Calculated properties

Compound	System	Functional	Remark	gas-phase mole fraction at the 1 Torr saturation temperature
gaseous AlC5H12N in the saturated vapor over solid Al2(C5H10N)2H4 (C5H10N has SMILES C1CC[N-]CC1)	molecular crystal, space group P21/c, 2 formula units per primitive cell	r2SCAN-D4//rev-vdW-DF2	the same calculation in rev-vdW-DF2 missed its lab check on differences between like compounds; melting and decomposition are ignored; this method overstates metal-organics' vapor pressures, on average over tenfold; a very soft mode may overstate the entropy and pressure	1.5e-12
gaseous WSF4 in the saturated vapor over solid WSF4	chain structure, space group Pca21, 8 formula units per primitive cell	r2SCAN-D4//rev-vdW-DF2	the same calculation in rev-vdW-DF2 missed its lab check on differences between like compounds; melting and decomposition are ignored	1
gaseous Sn(Me)3(OH) in the saturated vapor over solid Sn(Me)3(OH)	chain structure, space group P21, an ordered model of a disordered crystal	rev-vdW-DF2	this method missed its lab check on differences between like compounds; melting and decomposition are ignored; this method overstates metal-organics' vapor pressures, on average over tenfold; this functional's sublimation energies depend on the pseudopotentials	1
gaseous MoOF4 in the saturated vapor over solid MoOF4	chain structure, space group P21/c, 8 formula units per primitive cell	rev-vdW-DF2	this method missed its lab check on differences between like compounds; melting and decomposition are ignored; this functional's sublimation energies depend on the pseudopotentials	0.99
gaseous Nb2Cl10 in the saturated vapor over solid Nb2Cl10	molecular crystal, space group P21/c, 2 formula units per primitive cell	r2SCAN+rVV10//rev-vdW-DF2	the same calculation in rev-vdW-DF2 missed its lab check on differences between like compounds; melting and decomposition are ignored	7.2e-05
gaseous Cu2(C10H21N2)2 in the saturated vapor over solid Cu2(C10H21N2)2 (C10H21N2 has SMILES CCC(C)N=C(C)[N-]C(C)CC)	molecular crystal, space group C2/c, 2 formula units per primitive cell, an ordered model of a disordered crystal	r2SCAN-D4//rev-vdW-DF2	the same calculation in rev-vdW-DF2 missed its lab check on differences between like compounds; melting and decomposition are ignored; this method overstates metal-organics' vapor pressures, on average over tenfold; the crystal's structure is less sure, from a coarse mesh; a very soft mode may overstate the entropy and pressure	1
gaseous Hf2I8 in the saturated vapor over solid HfI4	chain structure, space group C2/c, 4 formula units per primitive cell	r2SCAN-D4//rev-vdW-DF2	the same calculation in rev-vdW-DF2 missed its lab check on differences between like compounds; melting and decomposition are ignored; the crystal's vibrations may need more k-points	1.9e-09
gaseous Ta4F20 in the saturated vapor over solid Ta4F20	molecular crystal, space group C2/m, 1 formula unit per primitive cell	r2SCAN+rVV10//rev-vdW-DF2	the same calculation in rev-vdW-DF2 missed its lab check on differences between like compounds; melting and decomposition are ignored; a very soft mode may overstate the entropy and pressure	0.55
gaseous GaC4H12NO in the saturated vapor over solid Ga2(C2H6NO)2(Me)4 (C2H6NO has SMILES CN(C)[O-])	molecular crystal, space group P21/c, 2 formula units per primitive cell	r2SCAN+rVV10//rev-vdW-DF2	the same calculation in rev-vdW-DF2 missed its lab check on differences between like compounds; melting and decomposition are ignored	7.6e-05
gaseous Hf2(C6H18N4Si)2(NMe2)4 in the saturated vapor over solid Hf2(C6H18N4Si)2(NMe2)4 (C6H18N4Si has SMILES CN(C)[Si]([N-2])(N(C)C)N(C)C)	molecular crystal, space group P21/c, 2 formula units per primitive cell	r2SCAN+rVV10//rev-vdW-DF2	the same calculation in rev-vdW-DF2 missed its lab check on differences between like compounds; melting and decomposition are ignored	1
gaseous ZnCl2 in the saturated vapor over solid ZnCl2	layered structure, space group P42/nmc, 2 formula units per primitive cell	r2SCAN-D4//rev-vdW-DF2	the same calculation in rev-vdW-DF2 missed its lab check on differences between like compounds; melting and decomposition are ignored	0.98